DFT results

- the second transition state in the aqueous cleavage of the Si-O bond of SiF3-OSiH3 (a cluster model of SiO2) by HF, 2 further explicit waters, etchant at 1 mol/L, associative path; at this point: Si-O forms and H transfer: B3LYP-D4/C-PCM r(Si–O_leaving) 1.746 Å, imaginary frequency magnitude 76 cm^-1, Si···O distance for the bond being formed 2.503 Å, attack angle relative to the bond to the leaving group 81 deg
- the second transition state in the aqueous cleavage of the Si-O bond of Si(OH)3-OH by H3PO4, 6 further explicit waters, etchant at 1 mol/L, associative path; at this point: H transfer: B3LYP-D4/C-PCM r(Si–O_leaving) 1.831 Å, imaginary frequency magnitude 520 cm^-1
- transition state of the gas-phase ligand exchange Co(acac)2 + SiCl4 → Co(acac)Cl + SiCl3OC(CH3)(CHC(CH3)(O)), quartet path, step 2 of 2; acac: acetylacetonate: ωB97X-D3(BJ) r_Si–O (bond formed during the reaction) 1.67 Å, Mayer bond order of the Si–O bond formed in the reaction 1.00
- intermediate for aqueous cleavage of the Si-O bond in the Si(OSiH3)3-OSiH3 cluster model of SiO2 by H3PO4 in the presence of H3O⁺, 3 further explicit waters, etchant at 1 mol/L, its parts already together, associative path; at this point: adduct: B3LYP-D4/C-PCM r(Si–O_leaving) 1.894 Å
- intermediate in the aqueous cleavage of the Si-O bond of Si-OH at a corner of the cube Si8O12, whose other corners bear H (a cluster model of SiO2) by acid hydrolysis with H3O⁺, 3 further explicit waters, etchant at 1 mol/L, associative path; at this point: adduct: B3LYP-D4/C-PCM r(Si–O_leaving) 2.060 Å
- second intermediate in the aqueous cleavage of the Si-O bond of Si(OH)3-OC(O)CH3 (a cluster model of deposited SiO2) by HF, 3 further explicit waters, etchant at 1 mol/L, associative path; at this point: adduct: B3LYP-D4/C-PCM r(Si–O_leaving) 1.868 Å, d(Si–F) of the new bond 1.669 Å, angle between the newly bound group and the leaving group at the reaction center 178 deg